DFT results

Q: What does r2SCAN give for LiMg3Mn2H12 [R-3m] (remark: the magnetic order is undecided)?
A: The largest atomic moment is 1.27 μB, the magnetisation is 0.17 T, the size of the spin polarisation at Fermi level is 100 % and the lead of parallel spins over the best other order is -2.1 meV per magnetic atom.

Q: What does r2SCAN give for Rb2CuP [Cmcm]?
A: The volume is 29.2 Å³ per atom.